formula & case & theory & remark & Sr 5s component of the MO hosting the attached electron after geometry relaxation of the anion [%] & C 2s component of the MO hosting the attached electron after geometry relaxation of the anion [%] & fraction of the relaxed anion's excess-electron orbital outside the occupied free-atom shells [%] & RMS orbital radius of the additional electron in the relaxed negative ion [angstrom] \\
\hline
gaseous Sr(C5Me5)2 & name: bis(pentamethylcyclopentadienyl)strontium & ωB97M-V//ωB97X-D3(BJ) & more diffuse functions might bind the anion more & 50 & 5 & 41 & 4.5 \\